Computed values

* LiNbWO<sub>6</sub> (P3, no. 143): DFT (PBEsol) ΔH<sub>f</sub> -2.40 eV/atom
* Sr<sub>7</sub>NiGe (P-6m2, no. 187): DFT (PBEsol) ΔH<sub>f</sub> -0.17 eV/atom
* WRe (Pm-3m, no. 221): DFT (r2SCAN) ΔH<sub>f</sub> 0.06 eV/atom
* RbMg2Sb2H (P3m1): DFT (PBE) ΔH<sub>f</sub> -0.33 eV/atom